First-principles data

Crystal; Symmetry; System; Theory; Electron work function [eV]
YIrSi3 (101) surface; I4mm; terminated by Si over Si and Ir; r2SCAN meta-GGA; 4.77
Ti8S3; C2/m; (20-1) surface, ending in S over Ti (out of TiS) and S; r2SCAN meta-GGA; 3.81
DyAgPb (10-12) surface; P63mc; terminated by Ag over Pb; r2SCAN meta-GGA; 3.84
CaIrGe3; I4mm; (001) surface, ending in half a plane of Ca over Ge; r2SCAN meta-GGA; 3.32